DFT results

We ran r²SCAN+rVV10 on the band of the bend of OH bonded to Si (mixed with the Si-O stretch of OH bonded to Si; motion of the slab's own bonds; 4 modes per cell) at the reacting site before the step O-H* + HfCp2Cl2 → O-Hf(C5H5)2Cl* + HCl on α-cristobalite SiO₂(101) surface with 4.9 single silanol groups per nm² (1.6 nm² supercell) (remark: such values missed their lab check in r2SCAN+rVV10) and found that its intensity-weighted average harmonic wavenumber is 984 cm^-1.